DFT results

r2SCAN+rVV10 predicts that tetragonal (P4mm) KNbO3(001) sandwiched between short-circuited Au(001) electrodes (17 cation planes thick, ending in KO, fcc Au strained to fit the film, abrupt single-domain model, at the interface that the polarization points toward) (remark: not checked against measurements) has a N_contacts/A for K(film)–Au(electrode) of 31.7 per nm², a minimum K(film)–Au(electrode) interatomic distance d_min of 2.97 Å and an average length of interfacial contacts between K atoms of the film and Au atoms of the electrode of 3.65 Å.